Simulation summary

compound  case  functional  remark  intrinsic coercive field for forward switching, from the steepest slope of the energy path [MV/cm]  intrinsic coercive field from the maximum slope of the switching path, backward [MV/cm]
wurtzite ZnO  (0001) film at -3% biaxial strain, uniform polarization reversal through the layered hexagonal structure  r2SCAN+rVV10  this method missed its lab check; real films switch at far lower fields  48.8  48.7
wurtzite Al0.67Sc0.33N with Ga on 16.7% of the cation sites  (0001) film at +2% biaxial strain, one quasi-random Al24Sc16Ga8N48 cell, uniform polarization reversal through the layered hexagonal structure  r2SCAN+rVV10  this method missed its lab check; real films switch at far lower fields  16.4  16.3